Within a collision-limit estimate on ωB97M(2)//PBE0-D3(BJ), the gas-phase reaction Si(NMe2)3(StBu) → Si(NMe2)3 + StBu (remark: not checked against measurements) is found to have a log10 of the upper-bound first-order rate constant (s⁻¹) in the high-pressure limit at 200 °C of -21.0, a log10 of the upper-bound first-order rate constant (s⁻¹) in the high-pressure limit at 300 °C of -13.7 and a log10 of the upper-bound first-order rate constant (s⁻¹) in the high-pressure limit at 400 °C of -8.5.
Within rev-vdW-DF2, MoH$_{2}$(ads) on Mo(111) is found to have a net adsorbate charge (Bader partitioning of the electron density) of -0.68 e, an adsorption-induced work function change at a coverage of one adsorbate per 1.2 nm² of 0.09 eV and a highest adsorbate normal-mode frequency (harmonic approximation) of 1322 1/cm.
a vacuum-separated Hf$_{0.5}$Zr$_{0.5}$O$_{2}$ (100) slab containing 8 cation planes and constructed from the tetragonal structure (space group P42/nmc) (2×1 periodicity, adsorbate-free, plane-by-plane Hf/Zr alternation, hkl relative to a 3.6 × 3.6 × 5.2 Å cell) was studied in r2SCAN+rVV10 (remark: the same calculation in HSE06 missed its lab check; it may have no barrier to the lower form; only metastable; the k-mesh can miss a band edge), where its ionisation energy I from bulk E$_{v}$ at the face with higher E$_{vac}$ equals 8.51 eV and its ionization energy (IE) from the bulk VBM to the lower of the two faces' vacuum levels equals 7.01 eV.
HCl(ads) on Rh(111) was studied in rev-vdW-DF2 (remark: this method missed its lab check on binding energies), where its adsorption free energy in the harmonic approximation at 200 °C and 10 Pa equals 0.61 eV, its adsorption free energy in the harmonic approximation at 300 °C and 10 Pa equals 0.80 eV and its adsorption free energy in the harmonic approximation at 400 °C and 10 Pa equals 0.98 eV.
Within B2GP-PLYP-D3(BJ)//ωB97X-D3(BJ), dissociative ionization of gaseous TaCl$_{4}$(OCH$_{2}$CF$_{3}$) into TaCl$_{3}$(OCH$_{2}$CF$_{3}$) + Cl⁺ + 2 e⁻ by electron impact (remark: not checked against measurements) is found to have a thermochemical threshold E$_{th}$(0 K) of 16.86 eV.
Within rev-vdW-DF2//r2SCAN+rVV10, the removal of one surface atom as YCl3(g) on previously bare (111) facet of bixbyite-phase Y$_{2}$O$_{3}$ on which O atoms at an areal density of 4.6 nm⁻² have each been replaced with 2 Cl (surface area of 1.94 nm² per cell) (remark: not checked against measurements; a rebuilt layer, which a real surface needn't reach; an upper bound) is found to have an E$_{removal}$ (easiest site found, any ligands from the surface) of 3.99 eV.
Within r2SCAN, the aluminum nitride AlN (P6$_{3}$mc, #186) (wurtzite phase, under uniaxial tensile stress in the [2-1-10] direction) (remark: not checked against measurements) is found to have an engineering tensile strain at peak stress of 17.5 %.
Within PBEsol ΔSCF on r2SCAN+rVV10 geometries, a surface Ru atom (bonded to 6 Al and 4 Ru, and to Al of the adsorbate; level with the adsorbate-free surface's top heavy atom) beside reacted AlCl3 (split into AlCl2 (on Ru) and Cl (on Al and Ru)) on bare RuAl(110) surface (coverage = 1.00/nm2) (remark: its lab check passed, but had no case like this; other products may be lower) is found to have a ΔBE(Ru 3d5/2) vs. the substrate peak of 0.04 eV.